Calculations on the reaction N2H4* + F* → NH2NH* + HF* on Rh(111) precovered with 9.9 F per nm² (1.01 nm² cell) with rev-vdW-DF2 (remark: not checked against measurements; an adsorbed state may be short-lived) yield an energy of reaction with all species adsorbed separately of -0.15 eV.

With optB88-vdW//rev-vdW-DF2, we obtain for the elementary step N$_2$H$_4$* → NH$_2$NH* + H* on CH$_2$CHCHCH$_2$-covered Ru(0001) with 2.0 preadsorbed CH$_2$CHCHCH$_2$ per nm² (1.02 nm² surface supercell) (remark: not checked against measurements) an energy of reaction with all species adsorbed separately of -0.73 eV.

Calculations on the reaction Ir(MeCp)(chd)* → Ir(MeCp)* + chd* on Ir(100) (chd: 1,3-cyclohexadiene) with rev-vdW-DF2 (remark: this method puts whole depositions too far uphill; an adsorbate's ring lies on the surface, and has nearly left its metal) yield an energy of reaction with all species adsorbed separately of -1.18 eV.